GGA-PBE gives B substituting for C in alpha-Ta2C (P-3m1) (1 in 9) (remark: doubtful: the average over energy may be far from the value at the Fermi level itself, and can even change the other way) a density of states within about 0.4 eV of the Fermi level of 0.301 states/eV per atom.
r²SCAN predicts that Bi_{Sn} (next to 11 Ag and 1 Cu) in Ag5CuSn2 (P21/m) (Bi doping level: 25%) has a density of states within about 0.4 eV of the Fermi level of 0.246 states/eV per atom.
GGA-PBE predicts that HfZrC2(100) (P4/nmm) (slab thickness = 4.9 Å) (remark: doubtful: it includes the strain energy of another functional's geometry) has a surface energy of 3.6 J/m2.
PW91 gives SnGeSeTe(010) (R3m) (slab thickness = 4.2 Å) (remark: doubtful: it includes the strain energy of another functional's geometry) a surface energy of 0.2 J/m2.
HSE predicts that Ti_{In} (next to 4 Sb) in In2Al2AsSb3 (Pmm2) (Ti doping level: 25%) has a net spin moment of the cell of 1 μB and a largest spin moment on one atom of 0.940 μB.
LDA predicts that a 2D sheet of TaInPI (P3m1) (3 monolayers) (remark: doubtful) has a work function of 3.5 eV.
GGA-PBEsol predicts that InAlO3(11-20) (R3m) (slab thickness = 8.1 Å) has a surface energy of 1.4 J/m2.
PBEsol+D3(BJ) predicts that neutral V_{H} in NaOH (caustic soda) (Pbcm) (24 atoms/cell) has a net spin moment of the cell of 1 μB and a largest spin moment on one atom of 0.808 μB.
GGA-PBEsol gives Ta2WMo2(010) (Fmmm) (slab thickness = 6.9 Å) a mean distance to the nearest neighbour of 2.702 Å, a distance between the film's outermost nuclei of 4.621 Å and a shortest distance between two atoms of 2.661 Å.
HSE predicts that Mg2TiGeO6 (R3) has a calculated widest gap near the Fermi level of 4.885 eV and a calculated gap between filled and empty levels of 4.885 eV.
MS2 gives RuCoAl4(11-20) (R-3m) (slab thickness = 6.1 Å) a density of states within about 0.2 eV of the Fermi level of 0.499 states/eV per atom.
GGA-PBEsol predicts that MgAgSb (magnesium silver antimonide) (I-4m2) (+1.2% biaxial strain in the (001) plane) has a lattice constant a of 4.631 Å and a lattice constant c of 6.367 Å.